Compound, Space group, Theory, Remark, Energy of mixing from Al3BSb4 and Al3BAs4 in the Amm2 structure [meV/atom]
Al3BSbAs3, No. 38, HSE, doubtful: it includes the strain energy of another functional's geometry, -47.57